Computed values

When LiPF6 (R-3) (+1% (0001) biaxial strain) is calculated with PBE+D4, the strain energy Es is -0.224 meV/atom and the mean biaxial stress (tension positive) is 0.341 GPa.

When ordered Cd0.5Hg0.5Se0.25S0.25Te0.5 (Pmm2) (-0.75% (010) biaxial strain) is calculated with Stillinger-Weber (force field), the strain energy Es is 0.794 meV/atom and the mean biaxial stress (tension positive) is -0.569 GPa.

We ran EAM (force field) on Fe3Pt4Ni5 (Amm2) (+4.5% (010) biaxial strain) and found that its strain energy Es is 40.55 meV/atom and its mean biaxial stress (tension positive) is 11.74 GPa.

We ran GGA-PBE on Cd3Ga2O6 (R3m) (+3% uniaxial deformation along [11-20]) and found that its strain energy Es is 0.960 meV/atom and its σ (uniaxial, tension positive) is 0.709 GPa.

When GeScSb3S7 (P3m1) (uniaxially strained by -3% along [0001], zero transverse strain) is calculated with GGA-PBEsol (remark: doubtful: it includes the strain energy of another functional's geometry), the strain energy Es is -6.644 meV/atom.

We ran GGA-PBEsol on cubic perovskite CsCdF3 (Pm-3m) (+2% (111) biaxial strain) and found that its strain energy Es is 3.410 meV/atom and its mean biaxial stress (tension positive) is 1.720 GPa.

When ordered Ba0.5Sr0.5Hf0.5Ti0.5O3 (Pmmm) (uniaxially strained by +1.5% along [001], zero transverse strain) is calculated with MACE-MPA-0 (machine-learned potential), the strain energy Es is 2.799 meV/atom and the σ (uniaxial, tension positive) is 4.332 GPa.

We ran PET-OMAD-S (machine-learned potential) on Ti2CN (R-3m) (+3% (0001) biaxial strain, out-of-plane dimension fixed) and found that its strain energy Es is 30.50 meV/atom and its mean biaxial stress (tension positive) is 16.07 GPa.